According to HSE06 on r²SCAN+rVV10 geometries, perovskite BaTiO3 with 1 Zn for Ba in 8 formula units (stress-free, space group P4mm) (remark: not checked against measurements) has a calculated energy band gap of 3.30 eV.
At the optB88-vdW//rev-vdW-DF2 level, N2(ads) → 2 N(ads) on Mo(321) covered with 12.6 NH nm⁻² (supercell area of 1.11 nm²) (remark: the same calculation in rev-vdW-DF2 missed its lab check on clean surfaces' barriers; the barrier may be too high, as the path starts above the reactants' lowest state; the layer rearranges into a higher form than its reference, and a lower one may exist) shows an intrinsic activation energy of the surface step, from the adsorbed reactant of 0.91 eV, a reverse Ea relative to isolated adsorbed products of 2.82 eV and a ΔΔE_TS (covered − clean, each vs. gas phase) of 1.79 eV.
According to binary-encounter-Bethe (BEB) theory on G0W0 levels//ωB97X-D3(BJ), gaseous GeH3(SiMe3) (name: (trimethylsilyl)germane) (remark: not checked against measurements) has a total ionisation cross section σ_ion for 70 eV electrons of 18.2 Å², a total ionisation cross section σ_ion for 100 eV electrons of 17.1 Å², a total ionisation cross section σ_ion for 200 eV electrons of 12.9 Å², a total ionisation cross section σ_ion for 500 eV electrons of 7.29 Å² and a total ionisation cross section σ_ion for 1000 eV electrons of 4.35 Å².
At the r²SCAN-D4//ωB97X-D3(BJ) level, the gas-phase ion-pair formation e⁻ + BMe3(SMe2) → BMe2(SMe2)⁺ + CH3⁻ + e⁻ (remark: not checked against measurements) shows a thermochemical onset at 0 K of 8.54 eV.
At the RPBE//rev-vdW-DF2 level, the reaction AlH3(N(CH3)3)* → AlH2(N(CH3)3)* + H* on Ir(111) precovered with 2.5 Me-amd per nm² (1.61 nm² cell, Me-amd: N,N'-dimethylacetamidinate) shows a saddle-point energy with respect to the gaseous reactant of -0.76 eV.
According to r²SCAN-D4/SMD//B3LYP-D4, H3O⁺-assisted cleavage of the Sc–N bond by HF in water for the ScF2(H2O)-NHSc(OH)2(H2O) cluster model of ScN (3 additional explicit water molecules, 1 M preassociated etchant, incoming ligand binds to the metal first) (remark: this method missed its lab check; the change with temperature is unreliable; the metal has fewer neighbors than in many solids, so may react far more easily than its film; the metal may hold too few waters; ωB97M-V's barriers on metals are below measured ones; forms with a further bridge, which can be much lower, were left out) has a log10 of the Eyring rate constant per bond (s⁻¹) at 80 °C and 1 M preassociated etchant of 5.3.
At the r²SCAN level, an extra F atom in amorphous Ti42C17N41 (mean over cells, at the most stable site) (remark: a most stable site has a host atom moved to another place, and a lower one may have been missed; a learned potential made the glass) shows a F–host nearest-neighbor distance of 2.01 Å and a coordination number of F of 2.7.
At the rev-vdW-DF2 level, an ordered monolayer of the amine C18H39N (R-NH2 → RNH2*, R = octadecyl) on clean Au(111) (Γ = 4.58 molecules nm⁻², 1/cell) (remark: this kind of calculation missed its lab check; such tilts were far too large; without the herringbone reconstruction) shows a tilt angle of the tails relative to the surface normal of 39 degrees.
At the r²SCAN level, an excess Ir atom in BPSG with B:P:Si = 3:2:14 (mean of per-cell minimum-energy sites) (remark: not checked against measurements; the glass is a bond-switching model; inside a band) shows a (3+/2+) charge transition level above the VBM of -0.39 eV.
According to HSE06 on r²SCAN geometries, an O atom (bonded to 3 In; 3.65 Å from the defect) at an O vacancy (charge +2; the missing O was bonded to 2 In and 1 Ga; nearest metals Ga at 2.0 Å, In at 2.0 Å, In at 2.5 Å, In at 3.4 Å and In at 3.4 Å) in amorphous In-Ga mixed oxide with a molar In-to-Ga ratio of 2:1 (remark: such values missed their lab check; a learned potential made the glass) has a C_Q (e²qQ/h) of ¹⁷O of 5.90 MHz.
According to HSE06 on r²SCAN geometries, an O atom (neighbours Zn at 1.89 Å (which has 4 O), Zn at 1.99 Å (4 O), Zn at 2.01 Å (4 O), In at 2.21 Å (5 O); 3.47 Å from the defect) at an O vacancy holding one H (charge 0; as H on metal; the missing O was bonded to 3 In; nearest metals In at 1.8 Å, In at 2.0 Å, In at 2.2 Å, Zn at 3.1 Å and Zn at 3.3 Å) in amorphous InGaZnO4 of low density (4.75 g/cm³) (remark: a learned potential made the glass; it may ionize in a larger cell; this form is never the stable one in HSE06) has a Ns↑ − Ns↓ in the atom's PAW sphere of 0.004 electrons and a p-electron spin moment of the atom within its PAW sphere of 0.032 electrons.
According to DD-PBE0 on HSE06 geometries, the C–C complex (C_O–C_O) in monoclinic ZrO2 (charge +1, spin 1/2, on the O site with 3 Zr at a mean 2.09 Å and the O site with 3 Zr at a mean 2.09 Å, about C1 symmetry, nucleus: Zr with 6 O at 2.06 to 2.22 Å and 1 C at 2.38 Å, 2.38 Å from the atom with the most spin) (remark: not checked against measurements) has a ⁹¹Zr quadrupole coupling constant CQ of -48.3 MHz.
At the LAK on r²SCAN geometries level, MgZnO2:In (space group Pmc2₁) with In substituting 12.5% of Zn, [In_Zn] = 2.6×10²¹ cm⁻³ (periodically doped ordered alloy, neutral impurities, r2SCAN cell parameters from before doping, excluding SOC) (remark: not checked against measurements) shows a Fermi level relative to the conduction band minimum of the undoped host at the same electron concentration with a jellium background of 1.561 eV.
According to HSE06-D3(BJ) on r²SCAN+rVV10 geometries, single-layer GaSe-structured InS atop a polar single layer of α-In2Se3-structured Ga2Se3 (1×1 on 1×1, polar layer strained to fit, P away from GaSe-type InS on its sixfold side) (remark: not checked against measurements) has an out-of-plane electrostatic potential difference Δφ, vacuum above minus below of -1.236 V.
According to rev-vdW-DF2 on r²SCAN+rVV10 geometries, the reaction Ge-Ge + CH3OH → Ge-OCH3 + H-Ge of one molecule with one Ge-Ge bond in GeSe (amorphous) (representative site, bond length 2.72 Å, first shell of attacked Ge: 2 Se + 1 Ge, first shell of leaving Ge: 2 Se + 2 Ge at 114°, 115°, 127° to the bond) (remark: barely checked against measurements; a learned potential made the glass; probably about 0.2 eV too low, to judge by coupled cluster on molecules; includes a lasting rearrangement of the glass) has a transition state energy ETS (referenced to the free gas and pristine glass) of 1.96 eV.
According to DD-PBE0 on r²SCAN geometries, an Co atom inserted into amorphous Zr2Al2O7 (charge state +1, EF at midgap, averaged over the lowest-energy site of each cell) (remark: not checked against measurements; a learned potential made the glass) has a solution energy relative to a free Co atom of -3.06 eV.
At the ωB97M-V/SMD//B3LYP-D4 level, the aqueous cleavage of the Si-O bond of SiF3-OGa(OH)2(H2O) (a cluster model of a silicate of Ga) by water (helped by H3PO4) (3 further explicit waters, etchant at 1 mol/L, associative path) (remark: this method missed its lab check; includes the metal's uptake of water; the metal may hold too few waters; forms with a further bridge, which can be much lower, were left out) shows a ΔG of the reactant complex vs. separated reactants (25 °C) of -21.6 kJ/mol, a Gibbs free energy of the first transition state (Si-O bond formation) relative to the separated reactants at 25 °C of 8.5 kJ/mol, a relative Gibbs energy of intermediate 1 (adduct, 25 °C, separated reactants = 0) of -2.7 kJ/mol, a Gibbs free energy change from the isolated reactants to the second transition state (involving 2 H transfers) at 25 °C of 6.1 kJ/mol, a Gibbs free energy change from the separated reactants to the second intermediate, an adduct, at 25 °C of -11.1 kJ/mol and a G(product complex) − G(separated reactants) at 25 °C of -27.4 kJ/mol.
According to r²SCAN, an NbOI2-type monolayer of NbOI2 (at +1% biaxial strain, in a form with the cell's two metals shifted opposite ways, on the polar form's lattice) (remark: not checked against measurements) has an E_rel (reference: polar structure) of 8.46 meV per 8-atom cell.
According to r²SCAN+rVV10, the reaction O-Sb(NMe2)2* + H2O + H2O → O-Sb(NMe2)(OH)* + HNMe2 + H2O (co-reactant's ligand exchange; following O-H* + Sb(NMe2)3 → O-Sb(NMe2)2* + HNMe2; the grafted Sb is bonded to one O of the surface) on low-cristobalite SiO2(101) with 4.9 single silanol groups per square nanometre (1.63 nm² supercell) has a ZPE(TS) − ZPE(adsorbed state) of -0.13 eV, a zero-point energy correction to the transition-state energy relative to the separated reactants of 0.08 eV, a zero-point correction to the co-adsorption energy of both molecules before reaction of 0.21 eV and a change in the reaction energy on including ZPE, for separated reactants going to separated products of 0.07 eV.
According to r²SCAN, ordered Ge-for-Ga substitution (1 per 8 Ga sites) in GaN [P6_3mc, #186] (hexagonal wurtzite, P3m1-symmetric Ga7GeN8 cell with no net charge, stretched along [0001], free of lateral and shear stress) (remark: run without spin, though a magnetic state lies lower at the highest stress) has a ΔV/V0 at 11.9% tensile strain of 7.6 %, a ΔV/V0 at 12.5% tensile strain of 8.1 %, a ΔV/V0 at 13.1% tensile strain of 8.7 %, a ΔV/V0 at 13.8% tensile strain of 9.2 %, a ΔV/V0 at 14.4% tensile strain of 9.8 % and a ΔV/V0 at 15% tensile strain of 10.6 %.
At the r²SCAN + T-matrix and Boltzmann transport level, Ta substituting for Ga (Ta_Ga) in GaAs (charge state +2, free-carrier scattering neglected, defect concentration 1 × 10²⁰ cm⁻³) (remark: this method missed its lab check on dopants that give free carriers) shows an average mass-only phonon-defect scattering rate at 0.5 THz of 0.030 ns⁻¹, an average mass-only phonon-defect scattering rate at 1 THz of 0.80 ns⁻¹, an average mass-only phonon-defect scattering rate at 1.5 THz of 15 ns⁻¹, an average mass-only phonon-defect scattering rate at 2 THz of 60 ns⁻¹, an average mass-only phonon-defect scattering rate at 3 THz of 22 ns⁻¹ and an average mass-only phonon-defect scattering rate at 4 THz of 7.7 ns⁻¹.
At the ωB97X-D3(BJ) level, the transition state of the gas-phase ligand exchange MoH2(EtCp)2 + AlH3 → MoH3(EtCp) + AlH2(EtCp) (reaction path with spin multiplicity 3) shows a breaking Mo–C bond length of 2.25 Å, an order of the breaking molybdenum-carbon bond from Mayer analysis of 1.06, a breaking Al–H bond length of 1.75 Å, an order of the breaking aluminum-hydrogen bond from Mayer analysis of 0.42, a forming Mo–H bond length of 1.78 Å and a Mayer bond index for the forming Mo-H bond of 0.53.
At the RPBE//rev-vdW-DF2 level, the dissociation of adsorbed SiH3SiHSiH3 into adsorbed SiH3SiH and SiH3 on Ni/Si-terminated NiSi(010) (lattice parameters b < a < c) (remark: the surface itself rearranges; an adsorbate has partly split) shows an intrinsic activation energy of the surface step, from the adsorbed reactant of 0.23 eV.
At the r²SCAN+rVV10 level, a single S atom adsorbed on Zn(0001) (remark: this method missed its lab check on barriers) shows an adatom migration barrier for hopping in the most favorable direction of 0.388 eV.